{"formula": "Si0.5Ge0.5(100), with OH on each dimer's Si and H on its Ge, on alternate sides of the row", "case": "reaction O-H* + HfCl4 → O-HfCl3* + HCl (first ligand exchange), 1.22 nm² surface cell", "xc": "r2SCAN+rVV10", "remark": "not checked against measurements; one random arrangement of the alloy", "reactant adsorption energy (negative if bound) [eV]": -1.19, "energy of reaction between isolated reactants and isolated products [eV]": -0.38, "pre-desorption reaction energy, from separated reactants to adsorbed products [eV]": -0.83, "E_des of the gaseous product [eV]": 0.46}
{"formula": "bare Si(111)-(2×2) surface with adatoms", "case": "reaction PH3(g) → PH2* + H* (dissociative adsorption; PH2 goes to the Si rest atom and H to the Si adatom) at an adatom and the nearest rest atom (bare Si and bare Si), 1.54 nm² surface cell", "xc": "rev-vdW-DF2//r2SCAN+rVV10", "remark": "not checked against measurements; the path was followed in a higher electronic state; the surface has already gained unpaired spins", "reactant adsorption energy (negative if bound) [eV]": -0.39}
{"formula": "α-cristobalite SiO2(101) with single silanols (one OH per surface Si) at 4.9 per nm²", "case": "reaction O-SiMe3* + H → O-SiMe2(CH2)* + H2 (hydrogen abstraction by a radical; following O-H* + SiMe3(NMe2) → O-SiMe3* + HNMe2; the grafted Si is bonded to one O of the surface), 1.63 nm² surface cell", "xc": "rev-vdW-DF2//r2SCAN+rVV10", "remark": "not checked against measurements", "reactant adsorption energy (negative if bound) [eV]": -0.04, "energy of reaction between isolated reactants and isolated products [eV]": -0.23, "pre-desorption reaction energy, from separated reactants to adsorbed products [eV]": -0.26, "E_des of the gaseous product [eV]": 0.02}
{"formula": "Si(001)-(2×1):H with a single C atom directly beneath the reaction site", "case": "reaction Si3H8(g) + H* → SiH3* + Si2H6(g) (exchange with a surface group; the molecule's Si atom gives one of its own H atoms to the leaving group, and takes the surface's) at a surface Si atom, 2.36 nm² surface cell", "xc": "rev-vdW-DF2//r2SCAN+rVV10", "remark": "not checked against measurements", "reactant adsorption energy (negative if bound) [eV]": -0.44, "energy of reaction between isolated reactants and isolated products [eV]": -0.21, "pre-desorption reaction energy, from separated reactants to adsorbed products [eV]": -0.41, "E_des of the gaseous product [eV]": 0.20}
{"formula": "a-HfO2 with an areal fluorine density of 6.7×10¹⁴ cm⁻²", "case": "ligand transfer F* + AlH(CH3)2 → H* + AlF(CH3)2, which hands H to a top Hf atom (originally bonded to 5 F and 1 O), 1.19 nm² surface cell", "xc": "r2SCAN+rVV10", "remark": "not checked against measurements; one patch of a glass that a learned potential made; the surface is metastable, as it has a lower form", "reactant adsorption energy before reaction (negative means binding) [eV]": -2.01, "E_rxn, isolated reactants to isolated products [eV]": 0.25, "energy of the adsorbed product state with respect to the separated reactants [eV]": -1.49, "desorption energy (E_des) of the gas-phase product [eV]": 1.74}
{"formula": "clean strained-Ge (001) surface (2×1, −1.5% in-plane strain)", "case": "reaction SiH4(g) → SiH3* + H* (dissociative adsorption) at the two atoms of one dimer (bare Ge and bare Ge), 2.48 nm² surface cell", "xc": "RPBE//r2SCAN+rVV10", "remark": "not checked against measurements", "reactant adsorption energy (negative if bound) [eV]": 0.23, "E(product) − E(separated reactants) [eV]": -0.77}
{"formula": "β-Si3N4(0001) passivated by 6.0 NH2 and 6.0 NH per nm²", "case": "etch step (*N)2SiF2 + H2(g) → (*N)SiHF2 + *NH (H2 breaking the Si-N back bond; once the site has reacted with 1 HF; the site also has a dative bond to *NH2), 1.50 nm² surface cell", "xc": "r2SCAN+rVV10", "remark": "not checked against measurements", "reactant adsorption energy before reaction (negative means binding) [eV]": -0.09}
{"formula": "bare bixbyite In2O3(111) surface", "case": "ligand transfer O* + NbF5 → O-NbF4* + F*, which hands F to a top In atom (originally bonded to 5 O), 1.78 nm² surface cell", "xc": "HSE06-D3(BJ)//r2SCAN+rVV10", "remark": "not checked against measurements", "reactant adsorption energy before reaction (negative means binding) [eV]": -2.53, "energy of the product relative to the separated reactants [eV]": -2.13, "ΔE (separated reactants → product, best site) [eV]": -2.14}
{"formula": "H-passivated GaN(0001) (2×2) surface with N adatoms", "case": "reaction H(g) + H* → H2(g) (abstraction by a radical) at a surface N adatom, 1.05 nm² surface cell", "xc": "ωB97M-V//r2SCAN+rVV10", "remark": "not checked against measurements", "reactant adsorption energy (negative if bound) [eV]": 0.08, "energy of reaction between isolated reactants and isolated products [eV]": 0.44, "pre-desorption reaction energy, from separated reactants to adsorbed products [eV]": 0.38, "E_des of the gaseous product [eV]": 0.05}
{"formula": "fluorinated rutile SnO2(110), with 4.7 terminal F and 4.7 bridging F per nm²", "case": "etch step *SnF + HCl(g) → *SnF-Cl + H (on 1 F) (HCl splitting its H-Cl bond), 1.29 nm² cell", "xc": "r2SCAN+rVV10", "remark": "not checked against measurements; sensitive to the slab's thickness", "reactant adsorption energy before reaction (negative means binding) [eV]": -0.34}
{"formula": "unmodified (001) face of monoclinic-phase WO3", "case": "etch step NF3(g) → 2 F (each on 1 W) + NF (on 1 O) (NF3 breaking its N-F bond), 1.08 nm² surface cell", "xc": "RPBE//r2SCAN+rVV10", "remark": "not checked against measurements", "reactant adsorption energy before reaction (negative means binding) [eV]": 0.33, "energy of the product relative to the separated reactants [eV]": -0.80}